DFT results

| Formula | Space group | Case | Method | Remark | Result |
|---|---|---|---|---|---|
| Pb6S5Se | Pmmm | Sb_S center (site 3 of 3), 1 of 10 replaced | r2SCAN+rVV10 | doubtful | net spin moment of the cell 0.111 μB; largest spin moment on one atom 0.033 μB |
| MoVSe2Te2 | P3m1 | W_Mo center, 1 of 4 replaced | HSEsol | - | net spin moment of the cell 4 μB; largest spin moment on one atom 1.289 μB |
| H2MnSeO5 | C2/c | neutral Mn_Se center, calculated in a cell of 36 atoms | revTPSS | not the ground state | net spin moment of the cell 21 μB; largest spin moment on one atom 4.433 μB |
| HfO2 | Pca2_1 | Br_O center (3-fold site), 1 of 16 replaced | v2-sregTM | - | net spin moment of the cell 1.003 μB; largest spin moment on one atom 0.312 μB |
| diamond cubic Si | Fd-3m | Mo substituting for Si, 1 in 54 | LDA | doubtful: the moment doesn't fit the electron count, so bands are partly filled on this k-mesh | net spin moment of the cell 1.251 μB; largest spin moment on one atom 0.854 μB |
| GdNbO4 | C2/c | H_O center (4-fold site), doped with 6.25% hydrogen | PBEsol | - | net spin moment of the cell 27 μB; largest spin moment on one atom 6.844 μB |
| Li2CaHfF8 | I-4 | O_F center (next to 1 Hf and 1 Li), 1 of 32 replaced | PBEsol | - | net spin moment of the cell 1 μB; largest spin moment on one atom 0.770 μB |
| La2Ni3IrGe4 | P-4m2 | Mn substituting for Ni (5-fold site), 1 in 12 | PBEsol | doubtful | net spin moment of the cell 1.572 μB |
| NaLa2FeO6 | R-3 | Ti substituting for La, 1 in 6 | r2SCAN | doubtful | net spin moment of the cell 8 μB; largest spin moment on one atom 2.433 μB |
| lithium niobate-type ZnGeO3 | - | As_Ge center, 1 of 8 replaced | r2SCAN+D3(BJ) | - | net spin moment of the cell 0.926 μB; largest spin moment on one atom 0.196 μB |
| Se2S | P2_1 | Sb_Se center (site 2 of 2), 1 of 24 replaced | mBEEF | - | net spin moment of the cell 0.997 μB; largest spin moment on one atom 0.323 μB |
| La4Ti3O12 | R-3 | K substituting for La (6-fold site), 1 in 8 | PBEsol | - | net spin moment of the cell 1.998 μB; largest spin moment on one atom 0.160 μB |